Calculated properties

tetragonal P42/nmc ZrO₂ with Dy substituting 18.8% of the cation sites and charge-compensating vacancies on 4.69% of the O sites, stress-free, one quasi-random Zr26Dy6O61 cell | r2SCAN+rVV10 (remark: nearer to cubic than to tetragonal) | Q_Bader(Dy), mean: 2.21 e | Q_Bader(Zr), mean: 2.69 e | Q_Bader(O), mean: -1.36 e
ZrO₂ (polar orthorhombic Pca2₁) doped with Dy on 6.25% of the cation sublattice and charge-balanced by vacancies on 1.56% of O sites, stress-free, one quasi-random Zr30Dy2O63 cell | r2SCAN+rVV10 | Q_Bader(Dy), mean: 2.19 e | Q_Bader(Zr), mean: 2.69 e | Q_Bader(O), mean: -1.35 e
tetragonal P42/nmc ZrO₂ with Dy substituting 12.5% of the cation sites and charge-compensating vacancies on 3.12% of the O sites, stress-free, one quasi-random Zr28Dy4O62 cell | r2SCAN+rVV10 | Q_Bader(Dy), mean: 2.22 e | Q_Bader(Zr), mean: 2.69 e | Q_Bader(O), mean: -1.36 e